DFT results

Calculations on BiBO2F2 (P21) with HSE06 hybrid DFT yield a ΔEf of -2.28 eV atom⁻¹.
Calculations on CdFe2O4 spinel ferrite with r2SCAN+rVV10 yield a maximum local magnetic moment of 3.90 μB, a saturation magnetic polarisation Js of 0.00 T and a FM stabilisation energy against the most favourable competing order of -59 meV per magnetic atom.
With r2SCAN+D4, we obtain for HeLiBr (P63mc) a cell volume per atom of 18.5 Å3/atom.
With r2SCAN meta-GGA, we obtain for Zr5AlSn3 (P6_3/mcm) an exothermicity of the F2 uptake reaction of 9.81 eV per molecule and a gravimetric F2 uptake in the first step of 18.1 %.
With r2SCAN meta-GGA, we obtain for FeTiN2 (I4_1/amd) a rigidity modulus of 148 GPa and a modulus of elasticity of 371 GPa.
Calculations on TcOF2 (I4/mcm) with r2SCAN+rVV10 yield a ΔEf of -2.02 eV atom⁻¹.
Calculations on In3BrCl2 (Cmcm) with rev-vdW-DF2 yield a net magnetic moment μ of 0.00 μB per atom.
With r2SCAN meta-GGA, we obtain for V2O2(CO3) (C2/c) a net magnetic moment μ of 0.50 μB per atom.